Simulation summary

DFT-HSE06 run on rhombohedral YNaK₂Cl₆ [R3̄], (0001)-plane biaxial strain: +3% finished: strain normal to the (0001) plane = -2.591 %